First-principles data

[r²SCAN-D4//rev-vdW-DF2] gaseous TaCl5 in the saturated vapor over solid Ta2Cl10, molecular crystal, space group C2/m, 3 formula units per primitive cell (remark: the same calculation in rev-vdW-DF2 missed its lab check on differences between like compounds; melting and decomposition are ignored): mole fraction (at the temperature where the vapor pressure is 1 Torr) = 1